Computed values

free-standing Hf0.5Zr0.5O2 slab (parent phase: monoclinic P21/c, orientation: (001), cation layers: 6), alternating Hf/Zr layers, NH substituted for O at 2 site(s) per 27 Å² cell on each side / one-shot HSE06 on r²SCAN+rVV10 orbitals and geometries (remark: not checked against measurements; sensitive to the arrangement of H; the k-mesh can miss a band edge) / depth of the bulk conduction band minimum below the higher of the two surface vacuum levels 1.45 eV / E_vac − E_CBM(bulk) at the face with the lower vacuum level 1.04 eV
free-standing ZrO2 slab (parent phase: polar orthorhombic Pca21, orientation: (010), cation layers: 2), polar axis along c, 2 H2O adsorbed on each surface per 27 Å² cell / r²SCAN+rVV10 (remark: not checked against measurements; sensitive to the arrangement of H; the k-mesh can miss a band edge) / EA (bulk band edge, mean of both faces) 2.62 eV
Pmn21-HfO2 (polar orthorhombic) as a freestanding (100) slab 3 cation layers thick, bare slab, Miller indices for a 3.4 × 5.1 × 3.8 Å cell / r²SCAN+rVV10 (remark: not checked against measurements; it may have no barrier to the lower form; only metastable; the k-mesh can miss a band edge) / EA (bulk band edge, mean of both faces) 1.71 eV